Cs2CeInI6 (space group #225); r²SCAN+U (remark: the magnetic order is undecided); net magnetic moment μ 0.00 μB/atom
In3PH2Te3 (space group #1); r2SCAN; net magnetic moment μ 0.00 μB/atom
Ni2CuGa4 (space group P4/mmm); r2SCAN; net magnetic moment μ 0.00 μB/atom
DyPtAuIn (space group #129); PBE (remark: 4f moments left out); net magnetic moment μ 0.00 μB/atom
RhVO4 (rhodium vanadate) (space group #13); r2SCAN; net magnetic moment μ 0.00 μB/atom
Sc2MnIr5B2 (space group P4/mbm); PBE; net magnetic moment μ 0.00 μB/atom [experiment: saturation moment per atom 0.12 μB (approximate)]
SrGdAgS3 (space group #12); r²SCAN+rVV10; net magnetic moment μ 0.00 μB/atom
Na3Li3Hg2 (space group #224); r2SCAN; net magnetic moment μ 0.00 μB/atom
Cs7Fe4As4I5 (space group #123); r2SCAN; net magnetic moment μ 0.00 μB/atom
MnB2O4 (space group #15); r²SCAN+U+rVV10; net magnetic moment μ 0.00 μB/atom
MgFe2O4 (magnesium ferrite) (space group #166); r2SCAN; net magnetic moment μ 0.00 μB/atom [experiment: MgFe2O4 (spinel, Fd-3m): saturation moment per atom 0.157 μB (extrapolated to 0 K)]
6H-lead(II) iodide (space group #156); r²SCAN+rVV10; net magnetic moment μ 0.00 μB/atom